Simulation summary

At the r²SCANh level, TbCuTe2 [P3m1] (remark: 4f levels left out) shows a theoretical smallest direct gap of 2.13 eV and a theoretical energy gap including spin-orbit interaction of 1.02 eV.
According to r2SCAN, Zr2Ge [I4/mcm] has a bulk resistivity at room temperature of 21.4 μΩ-cm.
According to r²SCAN+rVV10, orthorhombic SrSnO3 [Pnma, #62] has a bulk modulus K of 167 GPa.
According to r²SCAN+rVV10, rhombohedral Ge3Te4 [R-3m, #166] (without spin polarization) has a ΔEf of -0.03 eV atom⁻¹.
At the r²SCAN+rVV10 level, the (110) cubic SrPtSi surface [P213, #198] shows an electron work function of 2.53 eV.
At the DD-r²SCANH with spin-orbit coupling level, zincblende CdSe [F-43m, #216] shows a theoretical energy band gap of 1.75 eV. Experimentally, it has a band gap of 1.7 eV (zincblende, 300 K).
According to r2SCAN, orthorhombic Gd2ZrO5 [Cmcm, #63] has a ΔEf of -3.72 eV atom⁻¹.
According to r2SCAN, orthorhombic Pr2NiSn6 [Amm2, #38] (remark: 4f levels left out) has a theoretical energy band gap of 0.00 eV.
According to r²SCAN+U, triclinic Bi2FeGaO6 [P1, #1] has a mean atomic volume of 13.3 Å³ per atom.
At the r²SCAN+rVV10 level, monoclinic Tl2Cu2ZrS4 [C2/m, #12] shows a ΔEf of -0.91 eV atom⁻¹.
According to r2SCAN, the (01-18) rhombohedral Sc3Mo4 surface [R-3m, #166] has a surface formation energy of 1.80 J m-2.
At the r2SCAN level, Ni2TaAl [Fm-3m] shows a bulk resistivity at room temperature of 62.5 μΩ-cm.
At the Boltzmann equation in r²SCAN level, orthorhombic Ga2SiO4F2 [Pnma, #62] shows a relative coherence contribution to the lattice thermal conductivity at 300 K (BTE, r2SCAN) of 3.91 %, a r2SCAN Boltzmann-transport lattice thermal conductivity anisotropy (highest/lowest direction) at 300 K of 1.14, a lattice thermal conductivity along the least conductive direction at 300 K (BTE, r2SCAN) of 11.44 W m-1 K-1, a mean relative spectral width of the phonon modes at 300 K from Boltzmann transport theory at the r²SCAN level of 1.32 % and a r²SCAN-calculated mean κph at 300 K of 12.23 W m-1 K-1.
According to r2SCAN, cubic NbN [Fm-3m, #225] has a calculated density of 8.28 g/cm^3, an energy above the lowest-energy combination of other phases of 231 meV atom⁻¹ and a total density of states (TDOS) at EF of 0.43 per eV per atom. Experimentally, NbN (Fm-3m) has a density of 8.43 g/cm³ (B1 (NaCl)).
At the r2SCAN level, the (101) orthorhombic V3BO6 surface [Pnma, #62] shows a surface formation energy of 1.56 J m-2.
At the r2SCAN level, orthorhombic Er3Ni6Sn5 [Immm, #71] shows a shear modulus G of 48 GPa and a Young's modulus of 125 GPa.
According to r2SCAN, monoclinic Ca4Cu [C2/m, #12] has a mean atomic volume of 35.0 Å³ per atom.
According to r2SCAN, the (100) surface of Sr2Rh2Al [C2/c] has a surface formation energy of 0.85 J m-2.
According to HSE06, rhombohedral Lu6WO12 [R-3, #148] has a theoretical smallest direct gap of 4.41 eV.
According to r2SCAN, monoclinic MnNi3Ge2 [P21/m, #11] has a largest site-resolved magnetic moment of 3.62 Bohr magnetons, a magnetization of 0.00 T, a magnitude of the spin polarisation of the Fermi-level density of states of 0.00 % and an energy gain of the FM state over the most stable alternative spin configuration of -9 meV per magnetic atom.
According to r²SCAN+U, with HSE06's ε∞, cubic CaFe3Ti4O12 [Im-3, #204] has a max. Gamma-point phonon frequency (incl. LO/TO splitting) of 774 cm⁻¹ and a largest principal refractive index of 2.40.
According to r²SCAN+rVV10, hexagonal NaZn4Sb3 [P63/mmc, #194] has a daylight transmittance at a film thickness of 200 nm of 1 %, a plasmonic FOM (−Re ε/Im ε) at 555 nm of 0.00, a R(555 nm) of 44 % and a difference in %R between polarizations (λ = 555 nm) of 3 points.
At the r2SCAN level, the (112) surface of Hf3ZrO8 [I-42m] shows a surface formation energy of 1.35 J m-2.
According to r2SCAN, monoclinic MgSiAsP [Cc, #9] has a calculated density of 2.98 g/cm^3, an energy above the lowest-energy combination of other phases of 2 meV atom⁻¹ and a cohesive energy of 3.63 eV atom⁻¹.